| Compound | Symmetry | Case | Method | Remark | Result |
|---|---|---|---|---|---|
| In-Ga-Zn oxide (amorphous, 4:1:1 metal atomic ratio) | - | In atom (bonded to 5 O; 3.09 Å from the defect) at interstitial H (charge -1; as H on metal; nearest metals In at 1.7 Å, In at 2.1 Å, In at 3.1 Å, Ga at 3.2 Å and Ga at 3.4 Å) | r2SCAN | not checked against measurements; a learned potential made the glass; usually not the lowest form at this charge; without the cell's charged background, about 0.2 eV higher per unit of positive charge; with the core hole its sign may differ | ΔE_B(In 1s, initial state) with respect to the pristine-film In average 0.48 eV; In 1s BE shift (initial state only, same atom, defective minus pristine) -0.12 eV |
| a-Al₂O₃ (7.2 OH/nm²) | - | C atom (bonded to 3 H and C; one of 3 alike) of intact adsorbed tBuNH2, surface concentration Γ = 0.90 nm⁻² | r2SCAN on r2SCAN+rVV10 geometries | one small patch, and a learned potential made the glass; the surface is metastable, as it has a lower form | ground-state QTAIM charge of C -0.03 e; Bader charge of C with the core hole (hole charge included) -1.12 e; extra electrons in the adsorbate's Bader volumes with the core hole relative to the ground state (overestimate of charge transfer) 0.08; peak-to-peak variation of the initial-state carbon 1s shift among like atoms 0.25 eV |
| Zn-for-Sn substitution in a freestanding 1T-phase SnS₂ monolayer | - | - | HSE06 | the same atoms are lower as another defect; an unsure charge correction; such values missed their lab check | trap level E_t − E_v (0/+2) 0.58 eV; trap depth E_c − E_t (0/+2) 1.94 eV; ε(+2/0) − E_vac -6.86 eV |
| In-Ga-Zn oxide (amorphous, 1:3:6 metal atomic ratio) | - | 11 O atoms (those within 4 Å of the defect) at interstitial H (charge -1; as H on metal; nearest metals Ga at 1.7 Å, Zn at 1.8 Å, Ga at 2.2 Å, Ga at 2.6 Å and In at 3.5 Å) | r2SCAN | not checked against measurements; a learned potential made the glass; usually not the lowest form at this charge; without the cell's charged background, about 0.2 eV higher per unit of positive charge | mean initial-state chemical shift in O 1s binding energy with respect to the same sites in the defect-free host -0.18 eV |
| Ir (iridium) | Fm3̄m, No. 225 | Al solute atom at an Ir lattice site, coherent TB on (111), | r2SCAN | this method missed its lab check; the reference site may not be converged | change in fault energy per 1% of sites, estimated for a dilute random solid solution -8.3 mJ/m² |
| one Li atom on free-standing monolayer h-BN with a 21.8° tilt boundary of pentagons and heptagons, with B-B bonds | - | - | HSE06+rVV10 on r2SCAN+rVV10 geometries | not checked against measurements | E_b(top→bottom) through the sheet, referenced to the landing site 2.59 eV; penetration barrier from below, relative to the landing site 2.32 eV |
| Si-N bond-breaking reaction in wet etching of silicon nitride by aqueous F⁻ (cluster model SiF₃-NH₂) | - | 3 extra explicit H2O, [etchant] = 1 M, associative pathway | PBE0-D3(BJ)/SMD//B3LYP-D4 | this method missed its lab check; rough, as its top isn't a saddle; ωB97M-V's Si-N barriers are far below those from measured etch rates | ΔG‡ at 25 °C (maximum rise in G from the reactants or any prior minimum) 43.7 kJ/mol; log10 of the reaction rate per bond in 1/s from the Eyring equation at 25 °C with 1 M etchant 5.1 |
| dissociation of adsorbed CH₂CNH into CH₂CN* and H* on Al-terminated RuAl(100) | - | - | RPBE//rev-vdW-DF2 | - | activation energy from the adsorbed reactant 1.66 eV; apparent activation barrier, referenced to the gas-phase reactant -0.11 eV |
| Si(100)-(2×1), with one NH2 and one H on each dimer, and every NH2 on the same side of the row | - | band of the bend of SiH bonded to three Si (2 modes per cell) at the reacting site after the step N-H* + SiMe3(NMe2) → N-SiMe3* + HNMe2, 1.2 nm² cell | r2SCAN+rVV10 | not checked against measurements; this method's intensities are noisy on Si and Ge, and weak ones by twofold or more; the product may have lower forms | infrared intensity per cell for polarization perpendicular to the surface 0.8 km/mol |
| the reaction CH3NH* → CH2NH* + H* on Mo(110) | - | - | optB88-vdW//rev-vdW-DF2 | not checked against measurements | ΔE of reaction with adsorbates at infinite separation -0.50 eV |
| pristine Ru(0001) | - | reaction [C2H2N3]H* + Hf(NMe2)4 → [C2H2N3]Hf(NMe2)3* + HNMe2 (Hf(NMe2)4 = tetrakis(dimethylamido)hafnium) at a full inhibitor layer of 1,2,4-triazole (bound by triazole → C2H3N3*; 3.8 per nm²), less one molecule per cell,, 1.57 nm² supercell | optB88-vdW//r2SCAN+rVV10 | not checked against measurements | energy of the adsorbed products relative to the separated reactants -1.48 eV |
| InGaZnO4 | P2/m | Al on Ga's site next to Si on Ga's site, Ga and Zn ordered in rows, charge +1, C1 but nearly Cs symmetry, local vibrational mode: the highest of 6, mainly a stretch of O-Si | PBEsol at r2SCAN's lattice | its lab check passed, but had no case like this | harm. freq. 871 cm-1 |
| bare (100) face of TiN | - | reaction [C6H6N]* + WCl5 → Cl* + [C6H6N]WCl4 at a full inhibitor layer of aniline (bound by aniline → C6H6N* + ½ H2; 4.5 per nm²), 1.78 nm² supercell | optB88-vdW//r2SCAN+rVV10 | not checked against measurements; in the adsorbed product the ligand only bridges to the surface | energy of the adsorbed products relative to the separated reactants -1.71 eV |
| SiO₂(101) surface in the α-cristobalite phase with a silanol number of 4.9 OH/nm² (single silanols) | - | etch step (*O)2GeF2 + HCl(g) → (*O)GeClF2 + *OH (HCl breaking the Ge-O back bond; once the site has reacted with 1 HF; Ge in place of the reacting Si atom), 1.63 nm² surface cell | HSE06-D3(BJ)//r2SCAN+rVV10 with a ωB97M-V cluster correction | r2SCAN+rVV10 missed its lab check on barriers | energy barrier from the adsorbed reactants to the transition state 1.15 eV; barrier height relative to the separated reactants 0.77 eV; backward activation energy E_a,b 1.14 eV |
| CoO (bulk) | Fm-3m | etch reaction CoO(s) + 2 Hhfac(g) → Co(hfac)2(g) + H2O(g) | r2SCAN+rVV10 | another spin state is close in energy | energy of the overall reaction per atom removed -0.10 eV |
| CN/CoSi(100), Co/Si-terminated surface | - | surface cell area 1.17 nm² | optB88-vdW//rev-vdW-DF2 | not checked against measurements; the surface itself rearranges | mean energy of formation per adspecies at a surface density of 8.5 nm⁻², relative to CH₄(g), NH₃(g) and H₂(g) 2.52 eV |